the aqueous cleavage of the Si-Si bond of SiF-Si at a corner of a ten-atom cage cut from silicon and capped with H, as on a (111) face (a cluster model of silicon) by water (helped by NH3) (microsolvated by 3 extra waters, 1 mol/L etchant, associative route) was studied in ωB97M-V/SMD//B3LYP-D4 (remark: this method missed its lab check), where its gas-phase electronic part of the Gibbs energy barrier at 25 °C equals 6.6 kJ/mol, its continuum solvation part of the Gibbs energy barrier at 25 °C equals -6.6 kJ/mol, its zero-point part of the Gibbs energy barrier at 25 °C equals -5.6 kJ/mol, its thermal enthalpy part of the Gibbs energy barrier at 25 °C equals 1.0 kJ/mol and its entropic (-TΔS) part of the Gibbs energy barrier at 25 °C equals 54.5 kJ/mol.
Within ωB97M-V/SMD//B3LYP-D4, the aqueous cleavage of the Si-H bond of SiH2(SiH3)-H (a cluster model of silicon) by acid hydrolysis with H3O⁺ (3 further explicit waters, etchant at 1 mol/L, direct path with no adduct) (remark: this method missed its lab check; probably too high, as the hydronium must stay beside the bond) is found to have a gas-phase electronic part of the Gibbs energy barrier at 25 °C of 65.2 kJ/mol, a continuum solvation part of the Gibbs energy barrier at 25 °C of 13.0 kJ/mol, a zero-point part of the Gibbs energy barrier at 25 °C of 5.0 kJ/mol, a thermal enthalpy part of the Gibbs energy barrier at 25 °C of -3.8 kJ/mol and an entropic (-TΔS) part of the Gibbs energy barrier at 25 °C of 54.6 kJ/mol.
the aqueous cleavage of the Si-Si bond of SiF3-Si(OH)3 (a cluster model of silicon) by HF2⁻ (3 further explicit waters, etchant at 1 mol/L, associative path) was studied in ωB97M-V/SMD//B3LYP-D4 (remark: this method missed its lab check), where its gas-phase electronic part of the Gibbs energy barrier at 25 °C equals 86.3 kJ/mol, its continuum solvation part of the Gibbs energy barrier at 25 °C equals -33.0 kJ/mol, its zero-point part of the Gibbs energy barrier at 25 °C equals -0.4 kJ/mol, its thermal enthalpy part of the Gibbs energy barrier at 25 °C equals 1.9 kJ/mol and its entropic (-TΔS) part of the Gibbs energy barrier at 25 °C equals -5.9 kJ/mol.
acid hydrolysis of the Si–O bond in the SiO2 cluster model Si(OH)F2-OSiH3 by aqueous H3O⁺ (microsolvated by 4 extra waters, 1 mol/L etchant, associative route) was studied in ωB97M-V/SMD//B3LYP-D4 (remark: this method missed its lab check; probably too high, as the hydronium must stay beside the bond), where its gas-phase electronic part of the Gibbs energy barrier at 25 °C equals 32.1 kJ/mol, its continuum solvation part of the Gibbs energy barrier at 25 °C equals -37.8 kJ/mol, its zero-point part of the Gibbs energy barrier at 25 °C equals 11.0 kJ/mol, its thermal enthalpy part of the Gibbs energy barrier at 25 °C equals -3.7 kJ/mol and its entropic (-TΔS) part of the Gibbs energy barrier at 25 °C equals 59.9 kJ/mol.
Within ωB97M-V/SMD//B3LYP-D4, the aqueous cleavage of the Si-Si bond of SiH(SiH3)(OH)-SiH3 (a cluster model of silicon) by water (helped by NH3) (3 further explicit waters, etchant at 1 mol/L, associative path) (remark: this method missed its lab check) is found to have a gas-phase electronic part of the Gibbs energy barrier at 25 °C of 45.3 kJ/mol, a continuum solvation part of the Gibbs energy barrier at 25 °C of -61.6 kJ/mol, a zero-point part of the Gibbs energy barrier at 25 °C of 12.1 kJ/mol, a thermal enthalpy part of the Gibbs energy barrier at 25 °C of -2.8 kJ/mol and an entropic (-TΔS) part of the Gibbs energy barrier at 25 °C of 58.8 kJ/mol.
the aqueous cleavage of the Sn-O bond of Sn(CH3)(OH)2-OSn(OH)2CH3 (a cluster model of a tin-oxo resist) by H2O2 (keeping its O-O bond) (3 added explicit waters, c(etchant) = 1 mol/L, via initial addition of the new group to the metal) was studied in ωB97M-V/SMD//B3LYP-D4 (remark: this method missed its lab check; the metal has fewer neighbors than in many solids, so may react far more easily than its film; the metal may hold too few waters; ωB97M-V's barriers on metals are below measured ones; forms with a further bridge, which can be much lower, were left out), where its gas-phase electronic part of the Gibbs energy barrier at 25 °C equals 37.8 kJ/mol, its continuum solvation part of the Gibbs energy barrier at 25 °C equals -16.3 kJ/mol, its zero-point part of the Gibbs energy barrier at 25 °C equals -6.8 kJ/mol, its thermal enthalpy part of the Gibbs energy barrier at 25 °C equals 1.1 kJ/mol and its entropic (-TΔS) part of the Gibbs energy barrier at 25 °C equals -2.2 kJ/mol.
Within ωB97M-V/SMD//B3LYP-D4, the aqueous cleavage of the Si-C bond of Si(OSiH3)2(OH)-CH3 (a cluster model of a low-k organosilicate) by water (helped by ethylenediamine) (3 further explicit waters, etchant at 1 mol/L, associative path) (remark: this method missed its lab check) is found to have a gas-phase electronic part of the Gibbs energy barrier at 25 °C of 78.1 kJ/mol, a continuum solvation part of the Gibbs energy barrier at 25 °C of 9.1 kJ/mol, a zero-point part of the Gibbs energy barrier at 25 °C of 6.3 kJ/mol, a thermal enthalpy part of the Gibbs energy barrier at 25 °C of -2.8 kJ/mol and an entropic (-TΔS) part of the Gibbs energy barrier at 25 °C of 62.3 kJ/mol.
Within ωB97M-V/SMD//B3LYP-D4, the aqueous cleavage of the Zr-N bond of Zr(OH)3-NHZr(OH)3 (a cluster model of the oxidised surface of a nitride of Zr) by water (3 further explicit waters, in pure water, hydrolysis) (remark: this method missed its lab check; rough, as its top isn't a saddle; the metal has fewer neighbors than in many solids, so may react far more easily than its film; the metal may hold too few waters; ωB97M-V's barriers on metals are below measured ones; forms with a further bridge, which can be much lower, were left out) is found to have a gas-phase electronic part of the Gibbs energy barrier at 25 °C of 77.1 kJ/mol, a continuum solvation part of the Gibbs energy barrier at 25 °C of -26.4 kJ/mol, a zero-point part of the Gibbs energy barrier at 25 °C of 0.9 kJ/mol, a thermal enthalpy part of the Gibbs energy barrier at 25 °C of -3.3 kJ/mol and an entropic (-TΔS) part of the Gibbs energy barrier at 25 °C of 5.9 kJ/mol.
Within ωB97M-V/SMD//B3LYP-D4, aqueous scission of the Si-Si bond in Si(OH)2-Si by OH⁻ together with N(CH3)4⁺ on the edge of a 10-atom silicon cage terminated with H, a cluster model of Si (100) (explicit solvation by 3 extra waters, 1 molar etchant in preassociated form, associative channel) (remark: this method missed its lab check) is found to have a gas-phase electronic part of the Gibbs energy barrier at 25 °C of 61.8 kJ/mol, a continuum solvation part of the Gibbs energy barrier at 25 °C of -5.6 kJ/mol, a zero-point part of the Gibbs energy barrier at 25 °C of -3.6 kJ/mol, a thermal enthalpy part of the Gibbs energy barrier at 25 °C of -2.1 kJ/mol and an entropic (-TΔS) part of the Gibbs energy barrier at 25 °C of 5.8 kJ/mol.
Within ωB97M-V/SMD//B3LYP-D4, the aqueous cleavage of the Y-O bond of YCl2(H2O)-OY(OH)2(H2O) (a cluster model of Y2O3) by OH⁻ (3 further explicit waters, etchant at 1 mol/L, hydrolysis) (remark: this method missed its lab check; the metal has fewer neighbors than in many solids, so may react far more easily than its film; the metal may hold too few waters; ωB97M-V's barriers on metals are below measured ones; forms with a further bridge, which can be much lower, were left out) is found to have a gas-phase electronic part of the Gibbs energy barrier at 25 °C of 55.7 kJ/mol, a continuum solvation part of the Gibbs energy barrier at 25 °C of -6.1 kJ/mol, a zero-point part of the Gibbs energy barrier at 25 °C of -0.3 kJ/mol, a thermal enthalpy part of the Gibbs energy barrier at 25 °C of -0.1 kJ/mol and an entropic (-TΔS) part of the Gibbs energy barrier at 25 °C of -1.0 kJ/mol.
Within ωB97M-V/SMD//B3LYP-D4, In-O cleavage by aqueous acetic acid in an In(OH)2(H2O)-OIn(OH)2(H2O) cluster representing In2O3 (3 added explicit waters, c(etchant) = 1 mol/L, via initial addition of the new group to the metal) (remark: this method missed its lab check; the metal has fewer neighbors than in many solids, so may react far more easily than its film; the metal may hold too few waters; ωB97M-V's barriers on metals are below measured ones; forms with a further bridge, which can be much lower, were left out) is found to have a gas-phase electronic part of the Gibbs energy barrier at 25 °C of 7.0 kJ/mol, a continuum solvation part of the Gibbs energy barrier at 25 °C of 15.0 kJ/mol, a zero-point part of the Gibbs energy barrier at 25 °C of 11.9 kJ/mol, a thermal enthalpy part of the Gibbs energy barrier at 25 °C of -4.5 kJ/mol and an entropic (-TΔS) part of the Gibbs energy barrier at 25 °C of 8.4 kJ/mol.
Within ωB97M-V/SMD//B3LYP-D4, the aqueous cleavage of the Si-Ge bond of Si(OH)2-Ge on an edge of a ten-atom cage cut from silicon and capped with H, as on a (100) face, with Si elsewhere (a cluster model of SiGe) by HF (3 further explicit waters, etchant at 1 mol/L, associative path) (remark: this method missed its lab check; ωB97M-V's barriers for Ge and SiGe are far above those from measured etch rates) is found to have a gas-phase electronic part of the Gibbs energy barrier at 25 °C of -1.0 kJ/mol, a continuum solvation part of the Gibbs energy barrier at 25 °C of -6.8 kJ/mol, a zero-point part of the Gibbs energy barrier at 25 °C of 7.2 kJ/mol, a thermal enthalpy part of the Gibbs energy barrier at 25 °C of -0.2 kJ/mol and an entropic (-TΔS) part of the Gibbs energy barrier at 25 °C of 53.2 kJ/mol.
the aqueous oxidation of the Si-As bond of SiH2(OH)-AsH2 (a cluster model of arsenic-doped silicon) by H2O2 with HF (stepwise oxidation mechanism, with 3 additional explicit waters, etchant as a preformed complex at 1 M) was studied in ωB97M-V/SMD//B3LYP-D4 (remark: this method missed its lab check), where its gas-phase electronic part of the Gibbs energy barrier at 25 °C equals 44.2 kJ/mol, its continuum solvation part of the Gibbs energy barrier at 25 °C equals 2.5 kJ/mol, its zero-point part of the Gibbs energy barrier at 25 °C equals -6.1 kJ/mol, its thermal enthalpy part of the Gibbs energy barrier at 25 °C equals 1.4 kJ/mol and its entropic (-TΔS) part of the Gibbs energy barrier at 25 °C equals 44.0 kJ/mol.
Within ωB97M-V/SMD//B3LYP-D4, solution-phase (water) cleavage of Ge-H in cluster GeH(SiH3)2-H representing SiGe, by HF accompanied by H3O⁺ (1 M pre-complexed etchant, +3 explicit H2O, direct reaction, no adduct formed) (remark: this method missed its lab check; ωB97M-V's barriers for Ge and SiGe are far above those from measured etch rates) is found to have a gas-phase electronic part of the Gibbs energy barrier at 25 °C of 70.3 kJ/mol, a continuum solvation part of the Gibbs energy barrier at 25 °C of 18.4 kJ/mol, a zero-point part of the Gibbs energy barrier at 25 °C of -0.2 kJ/mol, a thermal enthalpy part of the Gibbs energy barrier at 25 °C of 3.1 kJ/mol and an entropic (-TΔS) part of the Gibbs energy barrier at 25 °C of 46.2 kJ/mol.
Within ωB97M-V/SMD//B3LYP-D4, wet-etch cleavage of the Si-C bond of Si(OH)3-CF3 by HF in water (cluster stand-in for an as-deposited or plasma-exposed low-k film) (microsolvated by 3 extra waters, 1 mol/L etchant, associative route) (remark: this method missed its lab check) is found to have a gas-phase electronic part of the Gibbs energy barrier at 25 °C of 92.2 kJ/mol, a continuum solvation part of the Gibbs energy barrier at 25 °C of -5.0 kJ/mol, a zero-point part of the Gibbs energy barrier at 25 °C of -8.7 kJ/mol, a thermal enthalpy part of the Gibbs energy barrier at 25 °C of -0.9 kJ/mol and an entropic (-TΔS) part of the Gibbs energy barrier at 25 °C of 1.2 kJ/mol.
Within ωB97M-V/SMD//B3LYP-D4, acid hydrolysis of the Zn–S bond in the ZnS cluster model Zn(OH)(H2O)2-SH by aqueous H3O⁺ (3 extra explicit H2O, [etchant] = 1 M, hydrolysis pathway) (remark: this method missed its lab check; the metal has fewer neighbors than in many solids, so may react far more easily than its film; the metal may hold too few waters; ωB97M-V's barriers on metals are below measured ones) is found to have a gas-phase electronic part of the Gibbs energy barrier at 25 °C of 43.3 kJ/mol, a continuum solvation part of the Gibbs energy barrier at 25 °C of 11.8 kJ/mol, a zero-point part of the Gibbs energy barrier at 25 °C of -1.2 kJ/mol, a thermal enthalpy part of the Gibbs energy barrier at 25 °C of -1.1 kJ/mol and an entropic (-TΔS) part of the Gibbs energy barrier at 25 °C of 2.8 kJ/mol.